formula, symmetry, system, functional, remark, result
WSTe, "R3m, #160", "two-dimensional structure, 1 layer", HSE06@PBE, doubtful, electron affinity (EA) 2.7 eV
chromium tantalum oxide CrTaO4, "Cmmm, #65", "neutral Ta on the Cr site (TaCr), under -3% of biaxial strain in the (001) plane ({001} on the underlying tetragonal axes), 24-atom cell, from the pure elements", GGA-PBE, -, formation energy E_f -0.6 eV
nickel gallium arsenide Ni2GaAs, "Pmn21, #31", "(100) surface plane, 6.9 Å film", GGA-PBEsol, -, mean NN distance 2.315 Å; geometric slab thickness excluding atomic radii 5.516 Å; min. internuclear distance 2.281 Å
C49 TiSi2, Cmcm, "(001) surface, 5.3 Å film", MACE-MPA-0 (machine-learned potential), -, specific surface energy 1.8 J/m^2
Fe3Pt6NiAg2 intermetallic, "C2/m, #12", -, WC, -, computed VBM–CBM gap 0.0 eV
TiBrCl, P4/nmm, "(100) surface, 4.6 Å film", PET-OMat-S+D3(BJ) (machine-learned potential), -, specific surface energy 0.3 J/m^2
Pb2BiSbS6, C2/m, -, GGA-PBE, -, density of states N(E) averaged over approximately E_F ± 0.4 eV 0.302 states/eV per atom
VCoCu intermetallic, "I4mm, #107", -, MACE-MPA-0 (machine-learned potential), -, bulk modulus B 164 GPa
PtSTe, -, two-dimensional structure, r²SCAN, doubtful, electron affinity (EA) 5.5 eV
NbW4 intermetallic, "I4/mmm, #139", "(110) surface plane, 4.5 Å film", GGA-PBEsol, -, E_vac − E_F 4.6 eV
Ti4CN3, "Pm-3m, #221", -, PET-OMAD-S (machine-learned potential), -, cell volume per atom 9 Å³/atom
zinc indium gallium oxide Zn2InGa3O8, "R-3m, #166", "neutral Li interstitial defect (Li_i), 28-atom cell", GGA-PBE, -, greatest distance moved by any host atom 0.310 Å
gallium aluminum nitride Ga5Al3N8, "P3m1, #156", "Hg on the Ga site (HgGa) (site 2 of 5), 1 in 15", GGA-PBEsol, doubtful, total spin moment per cell 0.002 μB; largest atomic spin magnetic moment 0.000 μB
vanadium sulfide VS2, "R-3m, #166", "two-dimensional structure, 3 layers", PBE+D3(BJ), -, mean NN distance 2.332 Å; thickness between the outermost atoms 14.64 Å; mean layer spacing 5.837 Å
strontium nickel germanide SrNi2Ge2, "I4/mmm, #139", "(100) surface plane, 8.4 Å film", GGA-PBE, -, specific surface energy 1.0 J/m^2
Pb2SeTe, "R-3m, #166", "(11-20) surface plane, 6.7 Å film", LDA, doubtful: it includes the strain energy of another functional's geometry, specific surface energy 0.7 J/m^2
eta2-AlCu, "C2/m, #12", "Sn on the Al site (SnAl) (next to 6 Al and 6 Cu), 1 in 15", GGA-PBEsol, -, density of states N(E) averaged over approximately E_F ± 0.4 eV 0.211 states/eV per atom
Li4NF, "I41/a, #88", "(001) surface plane, 9.8 Å film", PET-MAD-S 1.6 (machine-learned potential), -, specific surface energy 0.8 J/m^2
Ga2AlP2As, I-4m2, "(100) surface, 7.8 Å film", revPBE, -, ionization potential (IP) 5.2 eV
TaWMo2, Fm-3m, "(110) surface, 6.8 Å film", GGA-PBE, -, specific surface energy 3.0 J/m^2
InGaSSe, "Pm, #6", -, PBE+rVV10L, -, computed VBM–CBM gap 0.7 eV
nickel silicide NiSi, "Pmmn, #59", "(010) surface plane, 11.4 Å film", r²SCAN, -, density of states N(E) averaged over approximately E_F ± 0.2 eV 0.346 states/eV per atom
Pb3S2Se, "P-3m1, #164", "Bi on the Se site (BiSe), 1 in 4", LDA, doubtful, lattice constant c 10.35 Å; volumetric strain based on volume per atom 0.849 %
tungsten molybdenum oxide WMoO6, "Pm, #6", "two-dimensional structure, 1 layer", GGA-PBE, doubtful: it includes the strain energy of another functional's geometry, ΔE_f -2.0 eV atom⁻¹
In2Ga2AlAs5, R3m, -, PET-MAD-S 1.6 (machine-learned potential), -, min. optical phonon freq. at Γ (imag. as negative) 36.97 cm^-1
Zr2SeTe3, P3m1, under -0.5% of biaxial strain in the (0001) plane, HSE, -, computed energy of the lowest unoccupied state relative to the highest occupied state 0.041 eV
Fe2Ni intermetallic, "I4/mmm, #139", "Cr on the Fe site (CrFe), under -2% of biaxial strain in the (001) plane, 25% Cr", GGA-PBE, doubtful, density of states N(E) averaged over approximately E_F ± 0.4 eV 1.032 states/eV per atom; spin polarization near the Fermi level -34.20 %; total spin moment per cell 5.284 μB; largest atomic spin magnetic moment 2.314 μB
B2 NiAl, -, "(110) surface plane, 12.3 Å film", PET-OMat-S (machine-learned potential), -, specific surface energy 1.6 J/m^2
2H-MoS2, "P63/mmc, #194", "neutral Mo self-interstitial (Mo_i), 24-atom cell, S-rich", vdW-DF-cx, doubtful: it includes the strain energy of another functional's geometry, formation energy E_f 5.7 eV
Fe2Pd3Pt3, Fmm2, -, GGA-PBE, -, mean interatomic distance between platinum and its 12 nearest neighbouring atoms 2.752 Å
SnSiGe2, "P3m1, #156", "(11-20) surface plane, 8.2 Å film, hydrogen-capped", PET-OMAD-S (machine-learned potential), -, γ (relative to bulk and molecular H2) 0.234 J/m^2
Al3NAs2, "I-4m2, #119", -, revTPSS, doubtful: it includes the strain energy of another functional's geometry, ΔE_f -0.5 eV atom⁻¹